Calculated properties

Calculations on AlPt2Sr2 (C2/c) with r2SCAN yield a Pt–Al nearest-neighbor distance of 2.54 angstrom and a Sr–Pt nearest-neighbor distance of 3.17 angstrom.
Calculations on InCuAu2 (Pmmn) with r2SCAN yield an Au–Cu nearest-neighbor distance of 2.81 angstrom and an Au–In nearest-neighbor distance of 2.83 angstrom.